Computed values

| Crystal | Symmetry | System | Functional | Remark | Result |
|---|---|---|---|---|---|
| Rb3TaO8 | I-42m | -1.2% uniaxial strain along [100] | PET-MAD-S 1.6 (machine-learned potential) | - | strain energy Es 0.525 meV per atom; stress along the uniaxial loading direction (positive for tension) -0.847 GPa |
| GaSbP2 | P-4m2, no. 115 | at p = 1.5 GPa | r²SCAN | - | V/N 24.0 Å³ per atom |
| HfH2 | I4/mmm | on the lattice of TiH2 | r²SCAN | without LO-TO splitting | ω_max(Γ) 1644 1/cm |
| HfSnO4 | Cmmm, no. 65 | -0.75% (001) biaxial strain | GGA-PBEsol | - | unit cell dimension a 6.723 Å; lattice parameter b 6.774 Å; unit cell dimension c 3.211 Å; density 8.204 g/cm^3; mean nearest-neighbour distance 2.062 Å; minimum first-shell coordination distance d_min of O 2.058 Å |